reactant complex of the gas-phase oxidative addition Cu(hfac) + HI → CuH(hfac)I, singlet; hfac: hexafluoroacetylacetonate / ωB97X-D3(BJ) / ΔS(298 K, 1 bar) relative to separated reactants -127.0 J/(mol K) / net charge of the first reactant fragment from Hirshfeld population analysis -0.20 e
a-GaZnO (Ga:Zn = 1:1), O atom (bonded to 1 Ga and 2 Zn at 1.80 to 1.94 Å) (the lower in coupling of 2 such), defect-free, melt-quenched sample 7 / r2SCAN with semicore states (remark: such values missed their lab check; a learned potential made the glass) / nuclear quadrupole coupling constant C_Q of ¹⁷O 3.76 MHz
metal-ferroelectric-metal stack of (111)-oriented Pca2_1 Hf0.5Zr0.5O2 and Pt(111) electrodes at zero bias, 6 cation planes thick, ordered alloy, fcc Pt strained to fit the film, abrupt single-domain model, polarization counted from cubic fluorite, with Ta in place of all the outermost cations and 1/2 O added for each outermost cation at its top interface, polarized toward the top interface / HSE06 band edges on the r2SCAN+rVV10 line-up (remark: this method missed its lab check; an electrode reconstructed) / EC − EF at the interface that the polarisation points away from 2.69 eV / conduction-band offset from the electrode Fermi level (P toward the interface) 2.41 eV / hole injection barrier at the electrode from which the polarization points away 3.05 eV / hole injection barrier at the electrode to which the polarization points 3.33 eV
the transition state of the gas-phase oxidative addition RhCl3 + Si2H6 → Rh(SiH3)2Cl3, triplet path, step 2 of 2 / ωB97X-D3(BJ) / scissile Si–Si bond distance 2.54 Å / Mayer BO for the Si-Si bond that undergoes cleavage 0.48 / Rh···Si separation for the shorter bond made in the reaction 2.36 Å / Mayer BO of the shorter Rh-Si bond created by the reaction 0.67 / r(Rh–Si) for the longer of the bonds formed in the reaction 2.45 Å / Mayer BO of the longer Rh-Si bond created by the reaction 0.65
a-InGaO (In:Ga = 1:1), O atom (bonded to 3 In and 1 Ga; 2.46 Å from the defect) at an O vacancy (charge 0; the missing O was bonded to 3 In and 1 Ga; nearest metals Ga at 1.6 Å, In at 2.1 Å, In at 2.3 Å, In at 2.6 Å and In at 3.2 Å) / r²SCAN (remark: not checked against measurements; a learned potential made the glass; with the core hole its sign may differ) / initial-state O 1s core-level shift (CLS) from the mean O binding energy in the defect-free film 0.19 eV / O 1s binding energy shift in the initial-state approximation, relative to the same atom without the defect 0.10 eV
gaseous Sc(NEtMe)2(OH), name: bis(ethylmethylamido)(hydroxo)scandium / G0W0@ωB97X-D3(BJ)//ωB97X-D3(BJ) (remark: not checked against measurements) / binding energy of occupied level 1, counted from the highest, with levels of like energy grouped 7.8 eV / binding energy of occupied level 2, counted from the highest, with levels of like energy grouped 8.0 eV / binding energy of occupied level 3, counted from the highest, with levels of like energy grouped 10.2 eV / binding energy of occupied level 4, counted from the highest, with levels of like energy grouped 10.6 eV / binding energy of occupied level 5, counted from the highest, with levels of like energy grouped 11.1 eV / binding energy of occupied level 6, counted from the highest, with levels of like energy grouped 12.2 eV
aqueous cleavage of the Si-O bond of Si(OH)-O at a corner of the prism Si6O9, on the edge between its two triangles, whose other corners bear H (a cluster model of SiO2) by water (helped by H3PO4), 3 extra explicit H2O, [etchant] = 1 M, associative pathway / r2SCAN-D4/SMD//B3LYP-D4 (remark: this method missed its lab check) / product-complex free energy at 25 °C, referenced to the free reactants 14.4 kJ mol⁻¹
the aqueous cleavage of the Ti-O bond of Ti(OH)2F-OTi(OH)3 (a cluster model of TiO2) by water, 3 further explicit waters, in pure water, hydrolysis / ωB97M-V/SMD//B3LYP-D4 (remark: this method missed its lab check; the metal has fewer neighbors than in many solids, so may react far more easily than its film; the metal may hold too few waters; ωB97M-V's barriers on metals are below measured ones; forms with a further bridge, which can be much lower, were left out) / contribution of the gas-phase electronic energy to Δ‡G at T = 25 °C 80.7 kJ mol⁻¹ / continuum solvation component of the Gibbs free energy barrier at 25 °C -40.2 kJ mol⁻¹ / ΔZPVE term in ΔG‡ (25 °C) -0.3 kJ mol⁻¹ / thermal enthalpy contribution to ΔG‡ at 25 °C -2.4 kJ mol⁻¹ / activation entropy term −TΔS‡ at 25 °C 4.2 kJ mol⁻¹
the aqueous cleavage of the Si-O bond of Si(CF3)(OH)2-OSiH3 (a cluster model of a low-k film or a silane's monolayer) by HF, 3 further explicit waters, etchant at 1 mol/L, associative path / r2SCAN-D4/SMD//B3LYP-D4 (remark: this method missed its lab check; the change with temperature is unreliable) / log₁₀(k_TST/s⁻¹) per bond (80 °C, [etchant] = 1 M) 7.6
reaction of B(CH3)3 with HI to form BI(CH3)2 and CH4 in the gas phase / ωB97M-V//ωB97X-D3(BJ) / molar reaction enthalpy ΔrH at T = 298 K -67.6 kJ mol⁻¹ / Gibbs free energy of the products relative to the reactants at 100 °C and 1 bar -68.2 kJ mol⁻¹ / Gibbs free energy of the products relative to the reactants at 200 °C and 1 bar -68.7 kJ mol⁻¹ / Gibbs free energy of the products relative to the reactants at 300 °C and 1 bar -69.2 kJ mol⁻¹ / Gibbs free energy of the products relative to the reactants at 400 °C and 1 bar -69.6 kJ mol⁻¹
amorphous TiSi2O6, one Cl2 molecule / transition-state theory on r2SCAN on r2SCAN+rVV10 geometries (remark: not checked against measurements; a learned potential made the glass; may hold only below about 10^3 Pa; for the intact gas, which may also react with the glass; uncertain by an order of magnitude or more; a real film may be far more permeable; in some cells counted from a lower form of the glass, or a lower path may be missing) / common logarithm of the infinite-dilution permeability in mol m⁻¹ s⁻¹ Pa⁻¹ at T = 25 °C (median of 5 supercells) -55.8
a-GaZnO (Ga:Zn = 2:1), Zn atom (bonded to 4 O; 3.85 Å from the defect) at an O vacancy (charge 0; the missing O was bonded to 3 Ga; nearest metals Ga at 1.4 Å, Ga at 1.5 Å, Ga at 2.8 Å, Ga at 3.4 Å and Ga at 3.6 Å) / r²SCAN (remark: such values missed their lab check; a learned potential made the glass; includes a lasting rearrangement of the glass) / ⁶⁷Zn quadrupolar coupling constant C_Q 13.1 MHz / quadrupole asymmetry parameter η 0.38
ordered In0.5Al0.5P (P-4m2), Cl incorporated on the P sublattice (Cl_P), using elemental reference phases for the atomic chemical potentials / rev-vdW-DF2 with HSE06 band edges (remark: not checked against measurements) / midgap formation energy 0.54 eV / most stable charge state with the Fermi level at midgap 0.00 e
Si–N bond-breaking reaction of Si(OH)3-NHSi(OH)3 (a cluster representing silicon nitride) with HF and H3PO4 in water, 1 M pre-complexed etchant, +3 explicit H2O, associative route / ωB97M-V/SMD//B3LYP-D4 (remark: this method missed its lab check) / relative electronic energy of the pre-reactive complex (separated reactants set to zero) -56.7 kJ mol⁻¹ / relative electronic energy of TS1 (Si–F formation and 2 H transfers, separated reactants taken as zero) -49.9 kJ mol⁻¹ / electronic energy of the adduct intermediate relative to the separated reactants -91.1 kJ mol⁻¹ / electronic energy of the silicon–nitrogen bond cleavage transition state (TS2) referenced to the infinitely separated reactants -90.3 kJ mol⁻¹ / electronic energy change from the isolated reactants to the product complex -148.4 kJ mol⁻¹
ZrO2 (amorphous), reaction Zr-O + HBr → Zr-Br + H-O of one molecule with one Zr-O bond, bond selected as typical, Zr–O distance 2.18 Å, first shell of 7 O for the attacked Zr and 3 Zr for the leaving O, Zr–O–Zr angles involving the bond 102°, 103° / r2SCAN+rVV10 (remark: this method missed its lab check on reaction energies; a learned potential made the glass; other bonds change too; the search is unsure in glasses with a metal; the attacked bond doesn't fully break) / reaction free energy ΔG (T = 25 °C, p = 1 bar for each gas) 2.22 eV / reaction free energy ΔG (T = 400 °C, p = 1 bar for each gas) 2.83 eV / reaction free energy ΔG (T = 900 °C, p = 1 bar for each gas) 3.62 eV
amorphous In-Ga-Zn oxide (In:Ga:Zn = 3:2:1), In atom (neighbours O at 2.05, 2.11, 2.13, 2.13 and 2.64 Å; nearest metal In at 3.21 Å; 2.4 Å from the defect) at an O vacancy (charge +2; the missing O was bonded to 2 In, 1 Ga and 1 Zn; nearest metals In at 2.4 Å, In at 2.5 Å, Ga at 2.6 Å, Zn at 2.9 Å and Zn at 3.0 Å) / HSE06 on r2SCAN geometries (remark: such values missed their lab check, which had only other elements; a learned potential made the glass) / ¹¹⁵In C_Q -272 MHz / quadrupole asymmetry parameter η 0.43